First-principles data

Q: What does HSE06-D3(BJ)//r2SCAN+rVV10 give for the etch step (*O)3Si(OH) + H2O(g) → (*O)2Si(OH)2 + *OH (H2O breaking the Si-O back bond) on amorphous SiO2 with 4.1 OH per nm² (at a site where one Si atom starts bonded to O at 1.60, O at 1.63, O at 1.64, O at 1.64 Å, 1.45 nm² cell) (remark: not checked against measurements; one patch of a glass that a learned potential made; one site of one small amorphous model; the surface is metastable, as it has a lower form)?
A: The binding energy of the reactant on the surface before reaction (negative if bound) is -0.59 eV, the E(product) − E(separated reactants) is -0.84 eV and the energy change of reaction from isolated reactants to product, best site found is -1.13 eV.

Task: estimate the HSE06-D3(BJ)//r2SCAN+rVV10 with a CCSD(T) cluster correction result for the reaction AsH3(g) + H* → AsH2* + H2(g) (exchange with a surface group; the two bonds swap partners) at a surface Si atom on hydrogen-passivated silicon (111) surface (lateral cell size 1.15 nm²) (remark: not checked against measurements).
Answer: reactant Ead (negative for exothermic adsorption) -0.19 eV, final-state energy with the by-product desorbed, referenced to the isolated reactants -0.46 eV, reaction energy ΔE from non-interacting reactants to adsorbed products, desorption not included -0.52 eV and energy of desorption of the volatile reaction product 0.05 eV

Q: What does HSE06-D3(BJ)//r2SCAN+rVV10 give for the reaction SiH4(g) → SiH3* + H* (dissociative adsorption) at the two atoms of one dimer (bare Si and bare Si) on clean Ge(001)-(2×1) with a top layer of Si (lateral cell area of 2.56 nm²) (remark: not checked against measurements)?
A: The pre-reaction adsorption energy, negative when bound is -0.45 eV and the energy of the product relative to the separated reactants is -2.26 eV.

Q: What does HSE06-D3(BJ)//r2SCAN+rVV10 give for the etch step (*N)3SiF + H2O(g) → (*N)2SiF(OH) + *NH (H2O breaking the Si-N back bond) on amorphous Si3N4 with 4.3 NH2 and 4.3 NH per nm² (at a site where one Si atom starts bonded to F at 1.59, N at 1.73, N at 1.76, N at 1.78 Å, 1.16 nm² cell) (remark: not checked against measurements; one patch of a glass that a learned potential made; one site of one small amorphous model; the surface is metastable, as it has a lower form)?
A: The binding energy of the reactant on the surface before reaction (negative if bound) is -0.63 eV.

Task: estimate the ωB97M-V//r2SCAN+rVV10 with a CCSD(T) cluster correction result for the reaction SiCl2(g) + Cl* → SiCl3* (insertion in a surface bond) at a surface Si atom on Cl-covered Si(001)-(2×1) whose reaction site has one C atom directly underneath (lateral cell area of 2.36 nm²) (remark: not checked against measurements).
Answer: pre-reaction adsorption energy, negative when bound -0.31 eV and energy of the product relative to the separated reactants -1.30 eV

Task: estimate the RPBE//r2SCAN+rVV10 result for the etch step SOCl2(g) → Cl (on 1 Hf) + SOCl (on 1 Hf and 1 O) (SOCl2 breaking its S-Cl bond) on adsorbate-free amorphous HfO₂ (A = 1.19 nm² per surface cell) (remark: not checked against measurements; one patch of a glass that a learned potential made).
Answer: binding energy of the reactant on the surface before reaction (negative if bound) -0.36 eV and E(product) − E(separated reactants) -1.07 eV